Simulation summary

Q: What does GGA-PBEsol give for Ag2Au2Al (space group C2/m, no. 12) (remark: doubtful: the cell and its end members may not have kept one structure)?
A: The enthalpy of mixing ΔH_mix from the I4/m end members Au4Al and Ag4Al is -50.02 meV atom⁻¹.